Task: estimate the HSE result for a (11-20)-oriented Ca$_5$ZnPb$_3$ surface (P6$_3$/mcm) (9.4 Å thick layer) (remark: doubtful: it includes the strain energy of another functional's geometry).
Answer: γ$_{surf}$ 0.78 J/m2

Q: What does PET-MAD-S 1.6 (machine-learned potential) give for a (11-20)-oriented Sr$_2$SbBr surface (R-3m) (9.5 Å thick layer)?
A: The γ$_{surf}$ is 0.60 J/m2.

Q: What does DFT-LDA give for a (110)-oriented In$_2$Sn surface (C2/m) (8.4 Å thick layer) (remark: doubtful: it includes the strain energy of another functional's geometry)?
A: The γ$_{surf}$ is 0.45 J/m2.

Q: What does DFT-LDA give for the (11-20) surface of CaHgO2 (P63/mmc) (3.6 Å film) (remark: doubtful: it includes the strain energy of another functional's geometry)?
A: The γ$_{surf}$ is 0.65 J/m2.

Q: What does GGA-PBEsol give for a (010)-oriented Gd$_2$OS$_2$ surface (P2$_1$/c) (10.4 Å thick layer)?
A: The γ$_{surf}$ is 1.09 J/m2.

Task: estimate the PET-OMAD-S (machine-learned potential) result for a (110)-oriented InGaNAs surface (Pmc2$_1$) (6.6 Å thick layer).
Answer: γ$_{surf}$ 0.65 J/m2

Q: What does r2SCAN+rVV10 give for a (110)-oriented Ru$_2$Co$_3$Al$_5$ surface (P4/mmm) (8.2 Å thick layer)?
A: The γ$_{surf}$ is 2.69 J/m2.

Q: What does SevenNet-0 (machine-learned potential) give for a (010)-oriented TlFeBr$_3$ surface (Pnma) (3.8 Å thick layer)?
A: The γ$_{surf}$ is -0.05 J/m2.